Simulation summary

aqueous [RuF3(H2O)3]⁺, octahedral, triplet; B3LYP-D4/C-PCM with no outer waters; minimum ruthenium-to-fluorine bond distance: 1.869 Å; longest Ru–F bond: 1.913 Å; distance from Ru to the nearest coordinated water oxygen: 2.027 Å; maximum Ru–O distance to coordinated water: 2.063 Å
aqueous [RuF4(OH)2]²⁻, octahedral, triplet; B3LYP-D4/C-PCM with no outer waters; minimum ruthenium-to-fluorine bond distance: 1.930 Å; longest Ru–F bond: 2.016 Å; Ru–O(hydroxo) bond length: 1.950 Å
[RuF₆]²⁻ dissolved in water, octahedral structure, 2S + 1 = 3; B3LYP-D4/C-PCM with no outer waters; minimum ruthenium-to-fluorine bond distance: 1.903 Å; longest Ru–F bond: 1.960 Å